Computed values

## calcium scandium neptunium nitride Ca2ScNpN4 [P2/m]
r²SCAN results
absolute value of the spin moment μS at the Np site (SOC included): 1.71 Bohr magnetons
net spin magnetisation including spin-orbit coupling: 1.91 μB per formula unit

## RbCu2H3Se2O10 [C2/m]
r²SCAN results
computed smallest direct band-gap energy Eg,dir: 1.48 eV